RPBE on rescaled r2SCAN geometries run on Al (space group Fm-3m), cleavage fracture on a (111) plane decorated with La_Al substitutional defects, La areal density 3.63 nm⁻², i.e. 1 per 4 in-plane primitive cells, uncharged cell, interlayer spacing 2.30 Å at the cut (remark: not checked against measurements; the guests by themselves already part the crystal) finished: relaxed work of separation W_sep (both surfaces combined) = 0.841 J m⁻²
r²SCAN run on layered hexagonal (held flat) GaN with Y on 8.33% of the cation sites, clamped to the wurtzite phase's (0001) plane at +2% biaxial strain, one quasi-random Ga44Y4N48 cell (remark: not checked against measurements) finished: a = 3.304 Å, cell length c = 4.929 Å
r2SCAN+rVV10 run on substrate-free HfO2 film with a thickness of 6 cation layers, cut parallel to the (001) plane of the polar Pca21 crystal, polar axis c, 1×2 cell, with 2 × (OH⁻ added on the positive face and H⁺ added on the negative face), doped with 1 Ta for Hf and 1 N for O per 52 Å² cell, dopants in the outermost cation layer at the polarization's negative face (remark: not checked against measurements; includes a lasting rearrangement of the host; sensitive to the arrangement of H; the k-mesh can miss a band edge) finished: IE (positive polar face) = 6.86 eV, IE of the P⁻ face = 7.28 eV, EA of the positively polarized surface = 2.40 eV, EA (negative polar face) = 2.83 eV, calculated energy band gap (counting any surface states) = 4.45 eV
r²SCAN run on amorphous multicomponent oxide with In, Ga and Zn cations in a mole ratio of 2:1:1, O atom (neighbours Ga at 1.82 Å (which has 4 O), In at 2.13 Å (6 O), In at 2.31 Å (5 O); 2.36 Å from the defect) at an O vacancy (charge 0; the missing O was bonded to 2 Ga and 1 Zn; nearest metals Ga at 1.4 Å, Ga at 1.5 Å, Zn at 2.1 Å, Ga at 2.8 Å and Ga at 3.7 Å) (remark: such values missed their lab check; a learned potential made the glass) finished: ¹⁷O NMR quadrupolar coupling parameter C_Q = -3.31 MHz, quadrupolar asymmetry parameter ηQ = 0.38
r2SCAN+rVV10 run on wurtzite ZnS, stress-free (remark: not checked against measurements) finished: open-circuit longitudinal sound velocity along the c axis = 6.11 km/s
HSE run on corundum (Al2O3), complex formed by silicon on the aluminum site and an aluminum vacancy defect, charge -1, spin 1/2, about C1 symmetry, nucleus: Al with 6 O at 1.84 to 1.99 Å, 1.99 Å from the atom with the most spin (remark: the isotropic part lacks core polarization) finished: ²⁷Al principal hyperfine constant Aii (smallest in magnitude) = -10.3 MHz, intermediate-magnitude principal value of the ²⁷Al hyperfine tensor = -13.2 MHz, aluminum-27 A-tensor principal value with the largest magnitude = -13.3 MHz
HSE run on wz-GaN:Zn,Zr with 12.5% Zn and 12.5% Zr as percentages of all cation sites, no applied stress, one SQS realization with cell contents Ga36Zn6Zr6N48, uniformly poled (one domain) (remark: not checked against measurements) finished: elastic tensor component C11 = 312 GPa, elastic tensor component C12 = 135 GPa, elastic tensor component C13 = 111 GPa, elastic tensor component C33 = 282 GPa, elastic tensor component C44 = 84 GPa
rev-vdW-DF2//r2SCAN+rVV10 run on Ru (0001), bare, reaction Ru(tmm)(CO)3 → C7H5O3Ru* + H* (by C-H scission; Ru(tmm)(CO)3 = tricarbonyl(trimethylenemethane)ruthenium) at a full inhibitor layer of 1-hexyne (bound by BuCCH → C6H9* + ½ H2; 6.3 per nm²), less one molecule per cell,, A = 1.57 nm² per cell (remark: not checked against measurements) finished: apparent barrier (transition state vs. separated reactants) = 2.50 eV, surface reaction barrier starting from the adsorbed state = 2.86 eV, transition-state destabilization by the inhibitor (positive if raised), inhibited minus uninhibited surface at their respective best sites = 5.54 eV, reaction energy before product desorption, relative to the separated reactants = 2.28 eV
optB88-vdW on rev-vdW-DF2 geometries run on bare (110)-oriented tungsten surface, ordered monolayer of the alkyne C20H38 (R-C≡CH → RCC* + ½ H2, R = octadecyl), 3.54 molecules/nm², 1 per cell (remark: not checked against measurements; noisy by about 0.05 eV) finished: work function of the bare surface = 5.05 eV
HSE run on Cl on O's site in amorphous In-Zn oxide (In:Zn = 1:3), at an O site originally bonded to Zn at 1.92 Å, Zn at 2.15 Å, In at 2.17 Å, In at 2.43 Å, Fermi level at the conduction band minimum, against ½Cl2 and ½O2 (remark: a learned potential made the glass; not checked against measurements; one site in one model) finished: formation energy in charge state +1 = 1.55 eV
r2SCAN+rVV10 run on t-Hf0.5Zr0.5O2 (101) slab in vacuum (P42/nmc, 6 cation layers), indexed on a 3.6 × 3.6 × 5.2 Å cell, Hf and Zr in alternate planes, bare, doped with 1 La for Hf and 1 interstitial H per 45 Å² cell, dopants in the middle layers (remark: not checked against measurements; the doped film is only metastable) finished: E_sol vs. La2O3 (hexagonal, consumed), H2O (consumed) and HfO2 (monoclinic, released) = 0.199 eV per La, vacuum-level step change abs(ΔE_vac(doped) − ΔE_vac(undoped)) = 0.36 eV
r2SCAN with HSE06 band edges run on ordered Ge0.25Si0.75 (space group P-4m2), ruthenium interstitial, chemically ordered alloy (remark: a lower state may be missing; such peaks were too low in GaN; this method missed its lab check on levels) finished: Eem (radiative e⁻ capture, initial charge +1) = 0.67 eV
optB88-vdW//rev-vdW-DF2 run on CH3C(C)CH3(a) → CH3C(C)CH2(a) + H(a) on the Rh(111) facet (remark: not checked against measurements) finished: ΔE of reaction with adsorbates at infinite separation = 0.11 eV
PBEsol on rescaled r2SCAN geometries run on Mo (space group Im-3m), free-standing 2.9 nm thick (110) film, 13 atomic layers, with 7.1 N atoms/nm² adsorbed in an ordered layer on the top face, 300 K, current along [001] (remark: not checked against measurements) finished: conductance per unit width in the ballistic limit (Fermi energy shifted by -0.2 eV) = 36.7 G₀/nm, conductance per unit width in the ballistic limit (Fermi energy shifted by -0.1 eV) = 36.2 G₀/nm, conductance per unit width in the ballistic limit (Fermi energy shifted by +0.1 eV) = 35.0 G₀/nm, conductance per unit width in the ballistic limit (Fermi energy shifted by +0.2 eV) = 38.4 G₀/nm
transition-state theory on rev-vdW-DF2//r2SCAN+rVV10 run on amorphous HfO2 with 6.7 OH/nm², reaction O-H* + HfCp2Cl2 → O-Hf(C5H5)Cl2* + CpH (HfCp2Cl2 = dichlorobis(cyclopentadienyl)hafnium) at a full inhibitor layer of bis(dimethylamino)dimethylsilane (bound by SiMe2(NMe2)2 + H* → SiC4H12N* + C2H7N; 1.7 per nm²), 1.19 nm² surface unit cell, gas-phase pressure of 10 Pa (remark: not checked against measurements; from a constrained structure, not a true saddle; one patch of a glass that a learned potential made; with estimated vibrations) finished: decadic logarithm of the rate coefficient in s⁻¹ for reaction out of the adsorbed state at 250 °C = -13.3
ωB97M-V/SMD//B3LYP-D4 run on Si-C cleavage by OH⁻(aq) in Si(OH)3-CH2Si(OH)3 (cluster model for SiC or SiCO), 3 extra explicit H2O, [etchant] = 1 M, associative pathway (remark: this method missed its lab check) finished: largest free energy barrier at 25 °C measured from the reactants or any preceding minimum = 97.7 kJ mol⁻¹, decadic logarithm of the Eyring–Polanyi rate per bond in s⁻¹ at 25 °C with etchant at 1 mol dm⁻³ = -4.3, log10 of the bimolecular Eyring rate constant per bond (L mol⁻¹ s⁻¹, 25 °C, dilute limit) = -2.6
RPBE run on Li2RhIn (space group F-43m) finished: lattice constant a = 6.386 Å
ωB97M-V/SMD//B3LYP-D4 run on the aqueous cleavage of the In-O bond of In(OH)2(H2O)-OIn(OH)2(H2O) (a cluster model of In2O3) by HF2⁻, 3 further explicit waters, etchant at 1 mol/L, a path on which the metal first binds the new group (remark: this method missed its lab check; includes the metal's uptake of water; the metal may hold too few waters; forms with a further bridge, which can be much lower, were left out) finished: electronic energy of the pre-reaction complex with respect to the separated reactants = -115.3 kJ mol⁻¹, ΔE_elec of TS1 (In-F formation) vs. separated reactants = -111.3 kJ mol⁻¹, ΔEel(INT1, bond intact, new non-aqua ligand on the metal) vs. separated reactants = -157.5 kJ mol⁻¹, Eel(TS2, In–F forming) − Eel(separated reactants) = -135.5 kJ mol⁻¹, relative electronic energy of intermediate 2 with the bond uncleaved and a new ligand other than water at the metal center (separated reactants = 0) = -171.5 kJ mol⁻¹, electronic energy of the indium–oxygen bond cleavage transition state (TS3) referenced to the infinitely separated reactants = -130.3 kJ mol⁻¹
PBE0-D3(BJ)//ωB97X-D3(BJ) run on gaseous MoCpCl(CO)2, name: dicarbonylchloro(cyclopentadienyl)molybdenum (remark: not checked against measurements) finished: anion vertical electron detachment energy (VEDE) = 2.42 eV
LC-ωPBE-D3(BJ)/SMD//B3LYP-D4 with no outer waters run on aqueous-phase transformation of the distorted octahedral complex [ReO3F(H2O)2] into the trigonal bipyramidal complex [ReO3F(H2O)] (both singlets), atom balance closed with H2O(liq) (remark: not checked against measurements) finished: standard free energy change ΔG° at 25 °C = 6.1 kJ mol⁻¹
optB88-vdW on rev-vdW-DF2 geometries run on bare (110)-oriented tantalum surface, ordered monolayer of the thiol C12H26S (R-SH → RS* + ½ H2, R = dodecyl), 4.35 molecules/nm², 1 per cell (remark: not checked against measurements) finished: ΔE_rxn per molecule (vs uncoated surface + gas, negative if favourable) = -3.98 eV
PBEsol + Boltzmann transport with a constant mean free path run on ZrTe (space group P-6m2), structure optimized with r2SCAN (remark: the same calculation in r2SCAN missed its lab check; its Fermi surface is small, so slight doping could change this greatly) finished: apparent carrier concentration from the magnitude of the mean Hall coefficient at 295 K = 0.0422 ×10²² cm⁻³, Hall mobility per nm of mean free path at 295 K = 8.85 cm²/Vs
r2SCAN with HSE06 band edges + a polaron self-interaction correction run on ZnInGaO4 (space group R3m), cadmium on the gallium site, under the most favourable growth conditions for the dopant, Δμ_Cd = -1.54 eV and Δμ_Ga = -3.76 eV relative to the elemental phases (remark: not converged with the cell's size; not checked against measurements) finished: formation energy (charge 0, Fermi level at VBM) = 1.96 eV
ωB97M-V//ωB97X-D3(BJ) run on gas-phase electron-impact dissociative ionization Pt(C2H4)(CO)3 + e⁻ → C2H4⁺ + Pt(CO)3 + 2e⁻ (remark: not checked against measurements) finished: thermochemical threshold Eth(0 K) = 10.58 eV